Calculated properties

We ran SCAN on TlGaF6 in R-3 and found that its electron effective mass m* is 0.55 m_0.
When ordered Y$_3$Sc$_{0.5}$Ga$_{0.5}$N$_4$ in P2/m, No. 10 is calculated with r2SCAN (remark: doubtful), the electron effective mass m* is 0.25 m_0.
We ran PBEsol on Sr$_3$Al$_3$Si$_2$SbO$_{14}$ in P321, No. 150 and found that its electron effective mass m* is 0.48 m_0.
We ran HSE06 on C$_{13}$H$_{11}$Br$_2$N$_2$Sb in Cm, No. 8 and found that its electron effective mass m* is 3.16 m_0.
When C$_{14}$H$_{24}$Si$_2$ in C2/m, No. 12 (under 2 GPa) is calculated with r2SCAN+rVV10 (remark: doubtful), the electron effective mass m* is 1.72 m_0.
When cinnabar (HgS) (under 1 GPa) is calculated with LDA, the electron effective mass m* is 0.34 m_0. Experimentally, HgS (β, F-43m) at ambient pressure has an electron mass of 0.028 m_e.
We ran MVS on NaCdAsO$_4$ in I$\bar{4}$, No. 82 and found that its electron effective mass m* is 0.46 m_0.
When Na$_2$LiAsSe$_4$ in I$\bar{4}$, No. 82 is calculated with r2SCAN, the electron effective mass m* is 0.76 m_0.
We ran HSE06 on Mg$_2$ScBiO$_6$ in R3, No. 146 and found that its electron effective mass m* is 0.56 m_0.
When FeSbSe in P2$_1$/c, No. 14 (+2.4% (001) biaxial strain, out-of-plane dimension fixed) is calculated with r2SCAN (remark: doubtful), the electron effective mass m* is 1.96 m_0.
We ran r2SCAN on In$_2$AlN$_3$ in P3m1, No. 156 and found that its electron effective mass m* is 0.12 m_0.
We ran r2SCAN on ScPb$_2$TaO$_6$ in P4/mmm, No. 123 (under 8 GPa) (remark: doubtful) and found that its electron effective mass m* is 0.46 m_0.
When Sn$_2$MgO$_3$ in Pmn2$_1$, No. 31 (+2% (001) biaxial strain, out-of-plane dimension fixed) is calculated with PBEsol (remark: doubtful), the electron effective mass m* is 0.42 m_0.
When ordered Ge$_{0.75}$Sn$_{0.25}$Se$_{0.5}$Te$_{0.5}$ in P4mm, No. 99 is calculated with MS0, the electron effective mass m* is 0.19 m_0.
We ran rVV10 on Kr in Im$\bar{3}$m, No. 229 and found that its electron effective mass m* is 0.43 m_0. Experimentally, Kr (solid, Fm-3m) has an electron mass of 0.5 m_e (from Wannier series of methyl iodide impurity, impurity absorption spectra).
We ran v2-sregTM on rhombohedral MoS$_2$ and found that its electron effective mass m* is 0.64 m_0. As measured, MoS2 (P63/mmc) has an electron mass of 0.85 m_e (approximate, electron-doped surface layer, density of order 1e13 cm-2, ARPES).